Calculated properties

Within DFT (r2SCAN), Sn15Os3O14 (space group Cm) is found to have a formation energy of -1.25 eV per atom.
Zr2CoIr2CuAl2 (space group P-4m2) was studied in DFT (r2SCAN), where its formation energy equals -0.76 eV per atom.